Calculated properties

formula; system; method; remark; result
a-HfO₂ with a surface OH coverage of 6.7 per nm²; "reaction O-H* + Hf(NMe2)4 → O-Hf(NMe2)3* + HNMe2 (Hf(NMe2)4 = tetrakis(dimethylamido)hafnium) at a full inhibitor layer of isopropanol (bound by iPrOH + OH* → C3H7O* + H2O; 5.0 per nm²), 1.19 nm² cell, gas at 10 Pa"; transition-state theory on HSE06-D3(BJ)//r2SCAN+rVV10; "not checked against measurements; from a constrained structure, not a true saddle; one patch of a glass that a learned potential made; with estimated vibrations"; log10 of the forward rate constant from the adsorbed state (s⁻¹) at 250 °C -32.0
Mo(110), with half a layer of O in threefold hollows (2×1); "reaction MoCl5 → MoCl4* + Cl* at a full inhibitor layer of butanethiol (bound by BuSH → C4H9S* + ½ H2; 5.0 per nm²), 1.82 nm² cell"; r2SCAN+rVV10; "not checked against measurements; from a constrained structure, not a true saddle; the adsorbed precursor is ionized, so this holds only at about one per cell"; barrier height measured from the adsorbed state 2.51 eV
hydroxylated monoclinic ZrO₂ (1̄11) surface with a bridging OH density of 4.5 nm⁻²; "reaction [C5H7O2]* + Zr(NMe2)4 → NMe2* + [C5H7O2]Zr(NMe2)3* (Zr(NMe2)4 = tetrakis(dimethylamido)zirconium) at a full inhibitor layer of acetylacetone (enol) (bound by Hacac + OH* → C5H7O2* + H2O; 3.0 per nm²), 1.33 nm² cell"; rev-vdW-DF2//r2SCAN+rVV10; "not checked against measurements; other bonds change too"; ΔE_rxn (separated reactants → adsorbed products) 1.79 eV
clean TiN(100) surface; "reaction MoCl5 → MoCl4* + Cl* at a full inhibitor layer of 2,2,6,6-tetramethyl-3,5-heptanedione (enol) (bound by Hthd → C11H19O2* + ½ H2; 1.7 per nm²), less one molecule per cell,, 1.78 nm² cell, gas at 10 Pa"; transition-state theory on rev-vdW-DF2//r2SCAN+rVV10; "not checked against measurements; its electronic state is in doubt; with estimated vibrations"; "Arrhenius activation energy at 400 °C, relative to the adsorbed state 0.90 eV; log10 of the forward rate constant from the adsorbed state (s⁻¹) at 400 °C 6.5; log10 of the reverse rate constant in s⁻¹ at 400 °C 6.7; log₁₀ of the forward reaction rate per surface site (s⁻¹) at 400 °C, back reaction ignored 4.1"